DFT results

compound; method; remark; scandium-carbon distance in the activated complex (bond being broken) [Å]; imaginary frequency of the transition state (magnitude, rigid slab) [cm^-1]; Bader charge on the adsorbate in the transition state (net) [e]; zero-point energy contribution to the forward activation barrier [eV]
the reaction ScCpCl* → ScCl* + (Cp)* on Sc/Si-terminated ScSi(010) (axes c < a < b); rev-vdW-DF2; a much lower path may exist; 3.55; 76; -0.71; -0.03